With r2SCAN meta-GGA, we obtain for Pt3AsTe5 in P31m, #157 a modulus of rigidity (G) of 29 GPa and a tensile modulus of 73 GPa.

Calculations on Na3Ti14N18 in P-31m with r2SCAN meta-GGA yield a modulus of rigidity (G) of 133 GPa and a tensile modulus of 327 GPa.

With r2SCAN meta-GGA, we obtain for Mg8Ag7Bi in P4/mmm, #123 a modulus of rigidity (G) of 21 GPa and a tensile modulus of 57 GPa.

Calculations on Ca3GeSi2O9 in P-1, #2 with r2SCAN meta-GGA yield a modulus of rigidity (G) of 47 GPa and a tensile modulus of 120 GPa.